HSE06 gives the Bi2 Ni1(001) surface (Pa-3) (9.7 Å slab) a calculated E_g of 0.00 eV.

PBEsol predicts that Au2Ag7 (P-31m) has a calculated E_g of 0.00 eV.

HISS predicts that rocksalt thorium nitride has a calculated E_g of 0.00 eV.

HSE06+D3(BJ) gives an isolated sheet of Cl1 Sb1 Se1 (P2_1/m) (2 monolayers) a calculated E_g of 1.63 eV.

HSE12+SOC gives the Ta1 V1 W4(110) surface (P4/mmm) (8.9 Å slab) a calculated E_g of 0.00 eV.

HSE06 predicts that Ba2 Cl6 Sr1 (Immm) has a calculated E_g of 6.70 eV.

HSE06 gives the Ir1 Li1 Mn1 O6(11-20) surface (P312) (5.0 Å slab) a calculated E_g of 2.02 eV.

HSE06 predicts that the N1 Zr2(10-10) surface (P-3m1) (8.5 Å slab) has a calculated E_g of 0.00 eV.

HSE06 gives the Bi1 Ga1 Sr4(110) surface (C2/c) (15.1 Å slab) a calculated E_g of 0.00 eV.

LDA gives the Ir1 Sc1 Y1(10-10) surface (P-62m) (18.3 Å slab) a calculated E_g of 0.00 eV.

HISS predicts that the Ba1 In2 Te4(100) surface (I422) (12.7 Å slab) has a calculated E_g of 2.26 eV.

rSCAN gives the Pb5 S1 Se4(110) surface (I4/m) (13.6 Å slab) a calculated E_g of 1.30 eV.

PBEsol+DMFT gives Nb2Ir3Co3 (Amm2) a calculated E_g of 0.00 eV.

HISS gives the (10-11) surface of Sc4Co2Cu (R-3m) (11.2 Å film) a calculated E_g of 0.00 eV.

HSE06 predicts that the C1 Hf2 Mg1(11-20) surface (R3m) (4.9 Å slab) has a calculated E_g of 0.00 eV.

v2-sregTM predicts that the Al1 Ba1 Pd1 Sr1(11-20) surface (R3m) (8.8 Å slab) has a calculated E_g of 0.00 eV.

r²SCAN-L gives La3Ag2Al7 (R-3m) a calculated E_g of 0.00 eV.

HSE06 predicts that the Ge3 S2 Se3 Sn2(010) surface (Cm) (4.0 Å slab) has a calculated E_g of 1.68 eV.

HSEsol predicts that Al3 As2 P1 (P6_3mc) has a calculated E_g of 2.26 eV.

PBEsol+D3(BJ) gives Al5 In3 Se8 (Cm) a calculated E_g of 1.11 eV.

SCAN0 gives Cu6 S4 Se1 Te3 V2 (Cm) a calculated E_g of 2.12 eV.

r2SCAN predicts that the B1 Mn2 Rh6(111) surface (Fm-3m) (13.4 Å slab) has a calculated E_g of 0.00 eV.

HSE06 gives Ba1 H10 Rh2 Sr3 (Pmm2) a calculated E_g of 1.01 eV.

HSE06 gives the Ba1 Mg1 S2(001) surface (Pnma) (20.7 Å slab) a calculated E_g of 3.20 eV.